DFT results

PBEsol (partly with r2SCAN force constants) + T-matrix predicts that Fe on In's site in zinc-blende InAs (F-43m) (neutral, 5 unpaired electrons) (remark: not checked against measurements; leaves out scattering by the defect's spin or reorientation; the host's gap nearly or wholly closes in this functional) has a phonon-scattering resonance frequency f_res of 2.2 THz.

HSE06 (partly with r2SCAN force constants) + T-matrix predicts that W_C in 3C-SiC (F-43m) (charge +2, W relaxed off the site) (remark: not checked against measurements; the defect's scattering is probably a little low; a weak resonance can come from the cell's size; from a small supercell, whose images affect the defect strongly) has a phonon-scattering resonance frequency f_res of 3.6 THz.